HSE06 run on MgZn7Se8 (space group F-43m), H on Se's site, an ordered alloy, on the 16e site with 3 Zn + 1 Mg neighbours at a mean 2.47 Å (remark: this method missed its lab check) finished: upper limit of the stable charge-state range = 1 e, q_min (lowest stable charge state) = -1 e